First-principles data

Calculations on tetragonal In₅N₂Sb₃ (I4̄m2) with revPBE+D3(BJ) yield a density of states within about 0.2 eV of the Fermi energy of 0.369 states/eV per atom.
With LDA, we obtain for Au3Cu3Sn2 (Amm2) (+2.25% shear strain between [001] and [100]) a density of states within about 0.2 eV of the Fermi energy of 0.261 states/eV per atom, a strain energy per atom of 1.128 meV per atom and a τ of 1.024 GPa.
With LDA, we obtain for monoclinic ordered In₂S₁.₅Te₁.₅ (C2/m) (+2% equibiaxial strain in (100)) (remark: doubtful) a density of states within about 0.2 eV of the Fermi energy of 0.183 states/eV per atom.
With LDA, we obtain for hexagonal Cd₂AsBr (P6̄m2) a density of states within about 0.2 eV of the Fermi energy of 0.277 states/eV per atom and an average band velocity magnitude at EF of 4.788 10⁵ m/s.
Calculations on orthorhombic PtPdSi₂ (Pmc2₁) with r2SCAN yield a density of states within about 0.2 eV of the Fermi energy of 0.258 states/eV per atom.
Calculations on orthorhombic Mo₃NbC₃Si (Immm) (keeping the Ta₃NbC₃Si lattice) with LDA yield a density of states within about 0.2 eV of the Fermi energy of 0.752 states/eV per atom.
With PBE, we obtain for tetragonal InLiO (P4/mmm) a density of states within about 0.2 eV of the Fermi energy of 0.140 states/eV per atom.
With r2SCAN+rVV10, we obtain for rhombohedral TaNbCN (R3m) a density of states within about 0.2 eV of the Fermi energy of 0.268 states/eV per atom and an average band velocity magnitude at EF of 8.268 10⁵ m/s.
Calculations on hexagonal AuMnP (P6̄2m) (keeping the CuMnP lattice) with PBE yield a density of states within about 0.2 eV of the Fermi energy of 0.443 states/eV per atom, a spin polarization ratio near the Fermi energy of -57.82 % and a maximum atom-resolved spin moment of 1.532 μB.
Calculations on fcc Ir (Fm-3m) with PBE yield a density of states within about 0.2 eV of the Fermi energy of 0.950 states/eV per atom and an average band velocity magnitude at EF of 7.654 10⁵ m/s.
With revPBE, we obtain for tetragonal Co₂NiIn (I4/mmm) a density of states within about 0.2 eV of the Fermi energy of 1.318 states/eV per atom, an average band velocity magnitude at EF of 2.234 10⁵ m/s, a spin polarization ratio near the Fermi energy of -73.73 % and a maximum atom-resolved spin moment of 1.510 μB.
Calculations on Hf2CSi (R-3m) (+2% biaxial strain in the (0001) plane) with PBEsol (remark: doubtful: the k-mesh, or the interpolation on it, may be too coarse) yield a density of states within about 0.2 eV of the Fermi energy of 0.381 states/eV per atom and an average band velocity magnitude at EF of 5.615 10⁵ m/s.
With PW91, we obtain for trigonal In₄N₃P (P3m1) a density of states within about 0.2 eV of the Fermi energy of 0.091 states/eV per atom.
Calculations on rhombohedral Sb (R3̄m) (+1% equibiaxial strain in (0001)) with WC (remark: doubtful: the k-mesh, or the interpolation on it, may be too coarse) yield a density of states within about 0.2 eV of the Fermi energy of 0.067 states/eV per atom.
Calculations on MnP-type PdGe with PBE yield a density of states within about 0.2 eV of the Fermi energy of 0.313 states/eV per atom.
Calculations on rhombohedral ZrTaC₂ (R3̄m) (-1.2% axial strain in the [0001] direction) with PBEsol yield a density of states within about 0.2 eV of the Fermi energy of 0.278 states/eV per atom, an average band velocity magnitude at EF of 7.281 10⁵ m/s, a strain energy per atom of 2.480 meV per atom and a uniaxial stress (tension positive) of -5.426 GPa.